| Crystal | Case | Functional | Remark | Log10 of the uptake rate on Pt(111) over that on Si3N4 (150 °C) | Log10 of the uptake rate on Pt(111) over that on Si3N4 (250 °C) | Log10 of the uptake rate on Pt(111) over that on Si3N4 (350 °C) |
|---|---|---|---|---|---|---|
| bare Pt(111) versus amorphous Si3N4 with 4.3 NH2 and 4.3 NH per nm² | initial uptake of bis(acetylacetonato)dioxomolybdenum with no inhibitor, precursor at 10 Pa | transition-state theory on rev-vdW-DF2//r²SCAN+rVV10 (no better than guessing on published processes) | this method missed its lab check on sticking probabilities; first steps on ideal surfaces, not a film's selectivity; one patch of a glass that a learned potential made; the slab has a lower form; this approach missed its lab check on selectivity; uptake on Pt(111) may be too high; uptake on Si3N4 may be too low | 3.0 | 3.8 | 4.2 |